Simulation summary

LDA run on HfNi, (001) film, about 8 Å thick, with Zr for the outermost Hf finished: electron work function = 4.2 eV
GGA-PBEsol run on Ga2AlP2Sb (P3m1, no. 156), neutral antimony-on-aluminum antisite defect (Sb_Al), 24-atom cell finished: mean outward displacement of first-shell atoms from the defect site = 0.209 angstrom, largest displacement magnitude among host-lattice atoms = 0.277 angstrom
SevenNet-0 (machine-learned potential) run on ZnCuAl4O8 (F-43m) finished: transverse sound velocity vt of the polycrystalline aggregate = 4.065 km s⁻¹, Debye temperature (elastic) = 634.4 K
HSE06@PBE run on t-HfO2(100), 7.2 Å film finished: theoretical direct gap Eg,dir = 5.533 eV [experiment: bulk HfO2 (phase not stated): smallest direct gap 5.9 eV]
LDA run on theta-Al2O3 (C2/m), (100) surface, 11.6 Å film finished: E_surf = 0.9 J m⁻² [experiment: Al2O3 (phase not stated): mean surface energy 0.905 J/m² (face)]
HSE06+D3(BJ) run on rocksalt AlN(001), 16.2 Å film finished: E_vac − E_VBM = 5.3 eV [experiment: AlN (P63mc): ionisation energy 9.5 eV (air-exposed epitaxial film, unchanged after sputter and anneal, synchrotron ARUPS)]
GGA-PBEsol run on KRbHg7 (P3m1) finished: cell volume per atom = 28 Å³ per atom
LDA run on GeSb2Se4 (R3m, no. 160), free-standing 2D crystal, 1 layer finished: cleaving energy = 0.4 J m⁻²
MACE-MPA-0+D3(BJ) (machine-learned potential) run on InGaSSe (P63mc) finished: G_Hill = 22.96 GPa, E_Hill = 57.17 GPa, elastic stiffness coefficient c11 = 86.77 GPa, elastic stiffness coefficient c12 = 28.62 GPa, elastic stiffness coefficient c13 = 13.96 GPa, elastic stiffness coefficient c33 = 59.64 GPa
AM05 run on Ga2Al3NP4 (Cm), Zn substituting for Ga (next to 4 P), 1 in 6 finished: theoretical max. energy gap near EF = 0.804 eV, theoretical HOMO-LUMO gap = 0.000 eV
GGA-PBE run on MgZnSSe (P3m1), neutral H interstitial, 36-atom cell finished: largest displacement magnitude among host-lattice atoms = 0.586 angstrom
GGA-PBEsol run on CoNiSi4 (R-3m, no. 166), neutral silicon-on-cobalt antisite defect (Si_Co), 24-atom cell, from the pure elements finished: formation energy E_f = 3.7 eV